First-principles data

Calculations on the reaction O-H* + MoO2Br2 → O-MoO2Br* + HBr on amorphous SiO2 with 4.1 OH per nm² (1.45 nm² cell) with HSE06-D3(BJ)//r²SCAN+rVV10 (remark: r2SCAN+rVV10 missed its lab check on barriers; one patch of a glass that a learned potential made; the slab has a lower form) yield an activation barrier (from the adsorbed state) of 1.09 eV and a transition-state energy (relative to the separated reactants) of -0.06 eV. Calculations on Zr9Pt11 [I4/m] (r2SCAN structure) with r²SCAN + Boltzmann transport with a constant mean free path (remark: this method missed its lab check; the mean Hall coefficient's sign depends on the scattering that is assumed; the bands' parts of the mean Hall coefficient nearly cancel, so unequal scattering could change even its sign) yield an ordinary weak-field Hall coefficient at 295 K (negative if electron-like) (field along a) of -0.627 ×10⁻¹⁰ m³/C, an ordinary weak-field Hall coefficient at 295 K (negative if electron-like) (field along c) of 1.31 ×10⁻¹⁰ m³/C and an ordinary weak-field Hall coefficient at 295 K (negative if electron-like) (averaged over directions) of 0.018 ×10⁻¹⁰ m³/C. Calculations on interstitial C in a stack of amorphous Al2O3 between Mo(110) electrodes with 6.2 more O per nm² (in the electrode's outer plane at interface 1, 8.9×10¹³ per cm²) with r2SCAN (remark: one site in one model; only its sign was checked against measurements) yield a shift of the electron barrier (positive if the effective work function rises) of 0.18 eV. Calculations on H₃PO₄-induced Si–O bond scission in Si(OSiH₃)₂(CH₃)–OSiH₃ (low-k OSG cluster model) in water (3 further explicit waters, etchant at 1 mol/L, associative path) with ωB97M-V/C-PCM//B3LYP-D4 (remark: this method missed its lab check; in ωB97M-V/SMD it lies below a neighboring minimum, so is no barrier from that side) yield a Gibbs energy of the first transition state relative to the separated reactants (Si-O forms, 25 °C) of 76.5 kJ/mol. With r²SCAN with spin–orbit coupling + Boltzmann transport with a constant mean free path, we obtain for NbBe₃ [No. 166] (r2SCAN structure) (remark: the same calculation in r2SCAN missed its lab check) an ordinary weak-field Hall coefficient at 295 K (negative if electron-like) (field along a) of -4.58 ×10⁻¹⁰ m³/C, an ordinary weak-field Hall coefficient at 295 K (negative if electron-like) (field along c) of -3.55 ×10⁻¹⁰ m³/C and an ordinary weak-field Hall coefficient at 295 K (negative if electron-like) (averaged over directions) of -4.24 ×10⁻¹⁰ m³/C. Calculations on Y3Cu4Ge4 [Immm] (r2SCAN structure, axes a < b < c) with r²SCAN with spin–orbit coupling + Boltzmann transport with a constant mean free path (remark: not checked against measurements) yield a transverse orbital magnetoresistance Δρ/ρ (averaged over three axes, with field times mean free path at 100 T nm) of 1.6 %, a transverse orbital magnetoresistance Δρ/ρ (averaged over three axes, with field times mean free path at 1000 T nm) of 39 %, a longitudinal orbital magnetoresistance Δρ/ρ (averaged over three axes, with field times mean free path at 100 T nm) of 0.52 % and a longitudinal orbital magnetoresistance Δρ/ρ (averaged over three axes, with field times mean free path at 1000 T nm) of 10 %. With rev-vdW-DF2, we obtain for Si₃H₈ adsorption on Ni-terminated δ-Ni₂Si(100), axes ordered b < a < c (remark: this method missed its lab check; an adsorbate has partly split) an adsorption energy (negative if bound) of -3.50 eV and a formation energy (against SiH4(g) and H2(g)) of -3.34 eV. Calculations on a Ti substitutional on Si in rhodium silicide (RhSi) [No. 62] with PBEsol (remark: not checked against measurements) yield a formation energy relative to that of Ti's most stable site (extreme Rh-rich limit, where a native defect costs no energy) of 0.00 eV, a formation energy relative to that of Ti's most stable site (extreme Si-rich limit, where a native defect costs no energy) of 2.69 eV and a formation energy relative to that of Ti's most stable site (chemical potentials midway between their two extremes) of 0.00 eV.